rVV10 run on V2Pt2Se7Te (P3m1), spins alternating (10-10) planes finished: total magnetic moment per atom = 0.00 μ_B/atom
BLYP run on HfFe6Ge6 (P6/mmm), -1.6% biaxial strain in the (10-10) plane finished: total magnetic moment per atom = 0.61 μ_B/atom
r2SCAN run on CdMnSi (#129) (remark: not the ground state) finished: total magnetic moment per atom = 1.08 μ_B/atom
HSE06 run on FeNi2Ga (#123) finished: total magnetic moment per atom = 0.99 μ_B/atom; vs lab value: FeNi2Ga (orthorhombic martensite): saturation moment per atom = 0.792 μB (5 K)
B1WC run on wurtz-stannite Cu2FeSiS4, uudd state finished: total magnetic moment per atom = 0.00 μ_B/atom
LDA run on TaMnNi5Rh (#47), ε_[010] = +1.6%, uniaxial finished: total magnetic moment per atom = 0.51 μ_B/atom
LDA run on HfTiMoCo (#99) (remark: doubtful) finished: total magnetic moment per atom = 0.00 μ_B/atom
LDA+U run on LiLa2FeO6 (#148), ε_[0001] = -0.75%, uniaxial (remark: not the ground state) finished: total magnetic moment per atom = 0.30 μ_B/atom
PBEsol+SOC run on Fe3Co2Ni7 (#5) finished: total magnetic moment per atom = 1.28 μ_B/atom
PBEsol run on Ba2PtNiO6 (#166), at the lattice parameters of Sr2PtNiO6 finished: total magnetic moment per atom = 0.24 μ_B/atom
PBEsol+SOC run on ErLa2O4Cl (P4/mmm) (remark: not the ground state) finished: total magnetic moment per atom = 0.36 μ_B/atom
PBEsol run on Ba3FeTa2O9 (#164), -1.5% (0001) biaxial strain finished: total magnetic moment per atom = 0.27 μ_B/atom
r2SCAN run on Mn4CoNi3 (#42) finished: total magnetic moment per atom = 0.00 μ_B/atom
PBEsol run on post-perovskite ferric oxide, -2.4% (010) biaxial strain finished: total magnetic moment per atom = 1.17 μ_B/atom; vs lab value: unstrained Fe2O3 (γ, spinel with vacant octahedral sites, Fd-3m): saturation moment per atom = 0.495 μB (per Fe8/3O4 formula unit)
BEEF-vdW run on CoPd2Ni9 (#139), ordered I4/mmm structure with 56% unlike-atom pairs finished: total magnetic moment per atom = 0.67 μ_B/atom
PBEsol run on Rb2VBr5 (#107) finished: total magnetic moment per atom = 0.25 μ_B/atom
HSE06 run on Fe2CoMn3 (#10), at a pressure of 8 GPa finished: total magnetic moment per atom = 0.00 μ_B/atom
r2SCAN run on CoCu15 (#187) (remark: doubtful) finished: total magnetic moment per atom = 0.14 μ_B/atom
HISS run on Co3Zn2B2 (#65), ↑↓↑↓ spin stacking of (100) planes (remark: doubtful: the cell isn't fully relaxed) finished: total magnetic moment per atom = 0.00 μ_B/atom
PBEsol+SOC run on Fe5Pt4Pd (#47), at a pressure of 12 GPa finished: total magnetic moment per atom = 1.56 μ_B/atom
r2SCAN run on UCu2P2 (P-3m1), +0.75% biaxial strain in the (10-10) plane finished: total magnetic moment per atom = 0.40 μ_B/atom
vdW-DF2 run on MgVO3 (#63), +1.6% (100) biaxial strain finished: total magnetic moment per atom = 0.20 μ_B/atom
HISS run on Fe5Co6In (#71), +0.8% (001) biaxial strain finished: total magnetic moment per atom = 2.10 μ_B/atom
SCAN+rVV10 run on Rb3OsSe4 (#139) finished: total magnetic moment per atom = 0.17 μ_B/atom